Calculated properties

compound  space group  system  theory  result
Ni4PdV  F-43m  -  HISS  near-Fermi-level density of states (DOS, window half-width ≈ 0.4 eV) 0.517 states/eV per atom
Ru2W  I41/amd  (001) face, thickness t = 5.9 Å  r²SCAN+rVV10  near-Fermi-level density of states (DOS, window half-width ≈ 0.2 eV) 1.115 states/eV per atom
YLaP2  P4/mmm  -  DFT-PBEsol  lattice parameter along the a axis 4.106 Å; unit-cell edge length c 5.792 Å
Zr3IrCoNiAl3  P3  neutral Ir-on-Al antisite, 27-atom cell  DFT-r2SCAN  average outward breathing displacement of the defect's nearest neighbours -0.006 Å; maximum change in position of a host atom 0.242 Å